monoclinic Cs2Cd2Te2S [#12] / r²SCAN+rVV10 / elastic stiffness constant C11: 42.0 GPa / elastic stiffness constant C12: 9.0 GPa / elastic stiffness constant C13: 10.2 GPa / elastic stiffness constant C22: 43.6 GPa / elastic stiffness constant C23: 19.4 GPa / elastic stiffness constant C33: 31.4 GPa
triclinic FePd2Au3 [#2] / r²SCAN / elastic stiffness constant C45: 3.0 GPa / elastic stiffness constant C46: 3.0 GPa / elastic stiffness constant C56: -3.7 GPa
monoclinic BaCaGeO4 [#11] / r²SCAN / elastic stiffness constant C44: 17.9 GPa / elastic stiffness constant C55: 40.0 GPa / elastic stiffness constant C66: 12.6 GPa / elastic stiffness constant C15: -24.3 GPa / elastic stiffness constant C25: -2.0 GPa / elastic stiffness constant C35: -5.3 GPa
monoclinic Y2O3 [#11] / r²SCAN / elastic stiffness constant C11: 257 GPa / elastic stiffness constant C12: 66.3 GPa / elastic stiffness constant C13: 112 GPa / elastic stiffness constant C22: 281 GPa / elastic stiffness constant C23: 88.1 GPa / elastic stiffness constant C33: 294 GPa
monoclinic HfZr5C5 [#12] / r²SCAN / elastic stiffness constant C46: 0.8 GPa
Mg2ZrTiN4 [P2/m] / r²SCAN / elastic stiffness constant C46: -43.7 GPa
VO2 [Pnma] / r²SCAN+U / elastic stiffness constant C44: 53.2 GPa / elastic stiffness constant C55: 42.2 GPa / elastic stiffness constant C66: 21.4 GPa
monoclinic TaNb10 [#12] / r²SCAN / elastic stiffness constant C44: 16.0 GPa / elastic stiffness constant C55: 21.4 GPa / elastic stiffness constant C66: 15.8 GPa / elastic stiffness constant C15: -14.8 GPa / elastic stiffness constant C25: 0.9 GPa / elastic stiffness constant C35: 14.0 GPa
orthorhombic La3RuAu2 [#65] / r²SCAN / elastic stiffness constant C11: 87.8 GPa / elastic stiffness constant C12: 69.0 GPa / elastic stiffness constant C13: 57.7 GPa / elastic stiffness constant C22: 94.0 GPa / elastic stiffness constant C23: 59.7 GPa / elastic stiffness constant C33: 106 GPa
α-Ce(SO4)2·4H2O / r²SCAN+rVV10 / elastic stiffness constant C44: 17.0 GPa / elastic stiffness constant C55: 4.7 GPa / elastic stiffness constant C66: 29.9 GPa
monoclinic Tm2CuB4O10 [#14] / r²SCAN / elastic stiffness constant C44: 132 GPa / elastic stiffness constant C55: 118 GPa / elastic stiffness constant C66: 105 GPa / elastic stiffness constant C15: -11.8 GPa / elastic stiffness constant C25: -3.5 GPa / elastic stiffness constant C35: -1.3 GPa
CaVSi2O7 [C2] / r²SCAN+U / elastic stiffness constant C44: 87.7 GPa / elastic stiffness constant C55: 103 GPa / elastic stiffness constant C66: 71.8 GPa / elastic stiffness constant C15: -7.8 GPa / elastic stiffness constant C25: 34.5 GPa / elastic stiffness constant C35: 13.7 GPa